A (100) slab of InAuPd3 in Cmcm (4.6 Å thick) was studied in DFT (r2SCAN), where its mean distance to the closest neighbouring atom equals 2.740 Å, its extent of the slab's atomic coordinates along the surface normal equals 2.374 Å and its shortest interatomic contact equals 2.691 Å.
Within rVV10, sulfur-site silicon in 1T-NbS2 in P-3m1 (x_Si = 5.56%) is found to have a density of states N(E) averaged over approximately E_F ± 0.4 eV of 0.531 states/eV per atom.
A (001) slab of Hf5C4N in I4/m (4.6 Å thick) was studied in PET-OMat-S (machine-learned potential), where its surface energy σ equals 1.65 J/m^2.
Within DFT (PBEsol), a (110)-oriented slab of VCo (around 10 angstroms thick, outermost cobalt swapped out for ruthenium) is found to have an electron work function of 4.91 eV.
A (001) slab of Sn2Au2Sr3 in C2/m (15.1 Å thick) was studied in DFT (r2SCAN), where its electron work function equals 3.33 eV.
HgAlBSnO6 in R3 was studied in SCAN+rVV10, where its formation energy per atom equals -1.96 eV/atom.
Sn2TaS3Te3 in Cm was studied in r²SCAN+D3(BJ), where its density of states N(E) averaged over approximately E_F ± 0.4 eV equals 0.376 states/eV per atom.
Within r²SCAN+rVV10, S substituting for O (5-fold site) in LaFeO3 in Imma (4.17% S) (remark: doubtful: the run may have ended in a false, metastable or unconverged electronic or spin state) is found to have a density of states N(E) averaged over approximately E_F ± 0.4 eV of 0.284 states/eV per atom, an electron spin polarization in an energy window around E_F of -42.70 %, a total spin moment m_s of the cell of 36.54 μB and a maximum site-projected spin moment of 3.909 μB.
Within DFT (r2SCAN), vanadium-site titanium (site 2 of 4) in V4CaO10 in Pm (on 1 of 8 sublattice sites) is found to have a density of states N(E) averaged over approximately E_F ± 0.4 eV of 0.176 states/eV per atom, an electron spin polarization in an energy window around E_F of -2.25 %, a total spin moment m_s of the cell of 0.198 μB and a maximum site-projected spin moment of 0.603 μB.
Within DFT (r2SCAN), Bi substituting for Mo in W3MoCrN5 in P3m1 (1 in 4) (remark: doubtful) is found to have a substitution energy E_sub of 2.15 eV.
Iron-site molybdenum (next to 3 Co and 9 Ni) in Ni9Co3Fe4 in R-3m (x_Mo = 25%) was studied in hybrid DFT (HSE06), where its density of states N(E) averaged over approximately E_F ± 0.4 eV equals 0.335 states/eV per atom, its electron spin polarization in an energy window around E_F equals 22.16 %, its total spin moment m_s of the cell equals 20.54 μB and its maximum site-projected spin moment equals 3.485 μB.
Within DFT (PBEsol), Pt3Ti2 in Fmmm is found to have a density of states N(E) averaged over approximately E_F ± 0.4 eV of 0.732 states/eV per atom.
A (0001)-oriented slab of Al4Ir2Mn (approximately 13 Å thick, indexed in the unit cell of the ordered structure) was studied in r²SCAN+SOC, where its calculated bandgap energy equals 0.00 eV.
A neutral H interstitial in Sr3HfV2O9 in P-3m1 (30-atom cell) was studied in hybrid DFT (HSE06), where its density of states N(E) averaged over approximately E_F ± 0.4 eV equals 0.002 states/eV per atom, its total spin moment m_s of the cell equals 3 μB and its maximum site-projected spin moment equals 0.837 μB.
Within SG4, Zn2PSb3 in Cmc21 is found to have a density of states N(E) averaged over approximately E_F ± 0.4 eV of 0.246 states/eV per atom.
Within WC, NiCo3Ti2 in R-3m (remark: doubtful: the cells may be in different spin or electronic states, so their differences needn't come from the stated change) is found to have a density of states N(E) averaged over approximately E_F ± 0.4 eV of 1.404 states/eV per atom.
Within DFT (r2SCAN), Sc4Al2As5Se in P1 is found to have a density of states N(E) averaged over approximately E_F ± 0.4 eV of 0.340 states/eV per atom, an isotropic shear modulus μ (Hill approximation) of 45.13 GPa, a polycrystalline Young's modulus (Hill) of 113.2 GPa, a highest Gamma-point phonon wavenumber of the calculated cell of 296.0 cm⁻¹, a ΔH_mix relative to Sc6As5Se (C2/m) and Al6As5Se (C2/m) of 86.95 meV atom⁻¹ and a polycrystalline Poisson's ratio ν (Hill average) of 0.254.
AlMn in Pm-3m was studied in DFT (PBEsol), where its density of states N(E) averaged over approximately E_F ± 0.4 eV equals 0.981 states/eV per atom, its electron spin polarization in an energy window around E_F equals -76.36 % and its maximum site-projected spin moment equals 1.838 μB. In the lab, AlMn (τ, P4/mmm) shows an ordered moment of 1.94 μB (for Mn).
Within DFT (r2SCAN), RhMnHf2 in Fm-3m is found to have a density of states N(E) averaged over approximately E_F ± 0.2 eV of 0.345 states/eV per atom and an average Fermi velocity of 3.310 10⁵ m/s.
Within hybrid DFT (HSE06), a (11-20) slab of SnAuLa in P63mc (9.5 Å thick) (remark: doubtful: it includes the strain energy of another functional's geometry) is found to have a surface energy σ of 1.13 J/m^2.
Ca substituting for Ag in L12 Pt3Ag in Pm-3m (1 in 8) was studied in r²SCAN+SOC, where its density of states N(E) averaged over approximately E_F ± 0.4 eV equals 0.848 states/eV per atom.
IrYSi in Pnma was studied in DFT (PBEsol), where its formation energy per atom equals -1.10 eV/atom.
Within hybrid DFT (HSE06), tin-site beryllium in alpha-PbO2-type SnO2 in Pbcn (on 1 of 8 sublattice sites) (remark: doubtful: it includes the strain energy of another functional's geometry) is found to have a substitution energy E_sub of 3.81 eV.
Within DFT (r2SCAN), V5GaAl2 in I4/mmm is found to have a mean atomic volume of 13.8 Å^3/atom.